DFT results

| formula | symmetry | case | theory | E_vac − E_VBM [eV] |
|---|---|---|---|---|
| AgCd2GaTe4 | No. 121 | (110) surface, outermost layer Te, subsurface 2 Cd, from the bulk band edges | r2SCAN+rVV10 | 5.36 |